First-principles data

formula; case; theory; remark; estimated outward translational kinetic energy of emitted WCl far from the surface, given a recoil of 10.86 eV [eV]; estimated outward translational kinetic energy of emitted WCl far from the surface, given a recoil of 11.46 eV [eV]; estimated outward translational kinetic energy of emitted WCl3 far from the surface, given a recoil of 12.09 eV [eV]
clean W(110) + 10.6 Cl/nm²; recoil ejection of WCl from the surface, outward momentum normal to the surface imparted to the entire WCl moiety, attached via 10 W–W bonds with its W lying 2.38 Å beneath the topmost atom, 0.85 nm² simulation cell, 0 K; r2SCAN molecular dynamics; not checked against measurements; 0.29; 1.57; 0.44